First-principles data

## CHgOSn [#160], neutral V_{Hg}, supercell of 64 atoms
hybrid DFT (HSE06) results
maximum local spin moment: 0.446 μ_B

## AlNi2O6Sb [#146]
DFT (PBE) results
maximum local spin moment: 1.474 μ_B

## Cr2MgO4 [#227]
DFT (r2SCAN) results
remark: not the ground state
maximum local spin moment: 2.897 μ_B
expt.: ordered moment = 2.63 μB (for Cr, 4.2 K)

## InSb [#156], neutral V_{In}, supercell of 36 atoms
hybrid DFT (HSE06) results
maximum local spin moment: 0.066 μ_B

## Se4VW, 2D sheet
DFT (PBE) results
maximum local spin moment: 0.325 μ_B

## Hf2O8TiV [#6]
WC results
maximum local spin moment: 0.944 μ_B

## BrClCuH4O4Pb2 [#99]
PBE+U results
maximum local spin moment: 0.707 μ_B

## K2RhF6, (10-10) film, about 10 Å thick
hybrid DFT (HSE06) results
maximum local spin moment: 0.794 μ_B

## tetragonal MoO6Sr2Zn, Ta_{Mo}, 1 of 4 replaced
DFT (PBEsol) results
maximum local spin moment: 0.079 μ_B

## AgI6LiRe [#146]
HSE06@PBE results
maximum local spin moment: 2.090 μ_B

## Fe2O3 [#167]
PBE+U results
maximum local spin moment: 4.222 μ_B
expt.: Fe2O3 (α, corundum, R-3c): ordered moment = 5 μB (for Fe)

## CsFeS2 [#44]
DFT-LDA results
maximum local spin moment: 3.089 μ_B